CaY2O4 (space group Pnma) | r2SCAN | volume per atom 14 Å³ per atom
LuThSe2 (space group R-3m) | r2SCAN | volume per atom 24 Å³ per atom
NaV4O8 (space group Cm) | r²SCAN+U | volume per atom 11 Å³ per atom
CaRhIn2 (space group Pnma) | r2SCAN | volume per atom 22 Å³ per atom